First-principles data

| compound | system | method | remark | BE(Zn 2p3/2) relative to E$_{vac}$ of the surface prior to adsorption (single-line experimental calibration) [eV] |
|---|---|---|---|---|
| hydroxylated wurtzite ZnO(0001), with 5.6 bridging OH per nm² | Zn atom (in C2H5OZn; bonded to O, and to 2 O of the surface) of the adsorbed product of the step O-ZnEt* + N2O → O-Zn(OEt)* + N2 (earlier: ZnEt2 binds at O-H and loses Et as C2H6), coverage 0.92 per nm² | HSE06 ΔSCF on r2SCAN+rVV10 geometries | its lab check passed, but had no case like this; the slab has an unscreened polarization field; the slab's own field lowers the top's lines by roughly 0.2 eV against the substrate's; its calibration, in a metal, may not carry over; the product may have lower forms | 1024.88 |